A surface Rh atom (bonded to 9 Rh, and to Si and Br of the adsorbate; 0.2 Å above the adsorbate-free surface's top heavy atom) beside reacted SiBr4 (split into BrSi (on Rh) and 3 × Br (on Rh)) on pristine Rh(111) (adsorption density 1.01 nm⁻²) was studied in r²SCAN on r²SCAN+rVV10 geometries (remark: other products may be lower), where its Bader charge of Rh (ground state) equals -0.17 e and its Bader charge of Rh (with the core hole, counting its charge) equals -0.23 e.